WS2, doped with 10^20.7 cm⁻³ Ta, grown at 1100 °C with anion share 1 and 10^−4 bar of hydrogen, annealed at 600 °C
functional: VASP (PBEsol with hybrid band edges)
remark: hydrogen from H2 or its compound with the anion, whichever gives it the lower chemical potential; in holes, at the solubility limit
log10 of the maximum achievable doping in cm⁻³: 19.57

glaserite-type Mo$_{2}$NaCs$_{3}$O$_{8}$
functional: DFT-r2SCAN
r2SCAN high-frequency relative permittivity: 2.75

full-Heusler SnZrRh$_{2}$
functional: DFT-r2SCAN
heat of formation: -0.80 eV/atom

ZnInIO6 [P42nm]
functional: DFT-HSE06
theoretical direct gap E$_{g}$^dir: 2.45 eV

monoclinic Cu$_{2}$SnO$_{3}$ (copper tin oxide) [#12], (010) surface
functional: DFT-r2SCAN
remark: perhaps lowered by a distortion
specific surface energy: 0.60 J/m²

GaAs, doped with 10^18.5 cm⁻³ Be, grown at 900 °C with anion share 0.5
functional: VASP (PBEsol with hybrid band edges)
common logarithm of the number of holes per cubic centimeter: 18.50
acceptor energy level: 0.0202 eV
log₁₀ solid solubility (cm⁻³): 20.20

tetragonal Ir$_{2}$RuSi (iridium ruthenium silicide) [#140]
functional: DFT-r2SCAN
average volume per atom: 13.6 Å³ per atom

monoclinic Na$_{7}$Lu$_{8}$AuS$_{16}$ (sodium lutetium gold sulfide) [#5]
functional: DFT-r2SCAN
theoretical E$_{gap}$: 2.52 eV

CaF2-type NiSi$_{2}$, (110) surface
functional: learned potential, on a structure that it relaxed and DFT didn't
adsorption energy of atomic carbon with the structure optimized and evaluated by a machine-learning potential: 3.25 eV
adsorption energy of atomic oxygen with the structure optimized and evaluated by a machine-learning potential: -1.21 eV
E$_{ads}$(C) − E$_{ads}$(O) (MLIP relaxation and energies): 4.46 eV

monoclinic MgAu$_{8}$ intermetallic [#12], (001) surface, another cut
functional: DFT-r2SCAN
work function φ: 5.22 eV

rhombohedral TlSbF$_{6}$ [#148]
functional: r2SCAN+rVV10
conduction-band effective mass: 1.05 m_e

cubic Na$_{2}$BeF$_{4}$ (sodium beryllium fluoride) [#227]
functional: DFT-r2SCAN
net spin moment: 0.00 Bohr magnetons per atom

orthorhombic AlInSiSe$_{4}$ [#23]
functional: DFT-HSE06
theoretical direct gap E$_{g}$^dir: 3.28 eV
crystal density: 3.90 g/cm^3
energy relative to competing phases: 22 meV/atom

orthorhombic LiGdO$_{2}$ (lithium gadolinium oxide) [#62]
functional: DFT-r2SCAN
maximum on-site magnetic moment: 6.83 μB
saturation magnetization: 0.00 T
FM stabilisation energy against the most favourable competing order: -3 meV per magnetic atom

Pd4Pb5 [R3m]
functional: r2SCAN+rVV10
crystal density: 11.85 g/cm^3
energy relative to competing phases: 50 meV/atom
crystal binding energy relative to isolated atoms: 3.92 eV/atom
total DOS at the Fermi energy: 0.47 per eV per atom

monoclinic K$_{2}$H$_{2}$TeO$_{5}$ [#12]
functional: DFT-r2SCAN
net spin moment: 0.00 Bohr magnetons per atom

10-µm-thick zinc-blende SiC drift layer with a doping concentration of 3.5×10¹⁵ cm⁻³
functional: Quantum ESPRESSO (PBE)
V_(BR): 658 V
maximum electric field at breakdown: 0.964 MV/cm
field at which the electron impact ionization coefficient reaches 10⁴ cm⁻¹: 1.01 MV/cm

ScCoSb [Pnma]
functional: DFT-r2SCAN
theoretical E$_{gap}$: 0.00 eV

hexagonal MgTlP$_{3}$O$_{9}$ [#188]
functional: DFT-r2SCAN
average volume per atom: 13.7 Å³ per atom

HF/TFA (120 °C, 20000 Pa)
functional: B3LYP-D3(BJ)
remark: the pressure is the additive's, beside 1,000 Pa of HF
additive-assisted transition-state energy on nitride: -0.46 eV

V2Mo5S13 [R3]
functional: DFT (LDA)
heat of formation: -1.00 eV/atom

rhombohedral CaNaSb$_{3}$O$_{9}$ [#148]
functional: DFT-PBEsol
crystal density: 5.10 g/cm^3

monoclinic Ni$_{2}$IrZn$_{2}$ intermetallic [#12]
functional: DFT-r2SCAN
net spin moment: 0.00 Bohr magnetons per atom

NaHSeO4 [P21/c]
functional: DFT-r2SCAN
crystal density: 3.07 g/cm^3
energy relative to competing phases: -8 meV/atom
crystal binding energy relative to isolated atoms: 3.62 eV/atom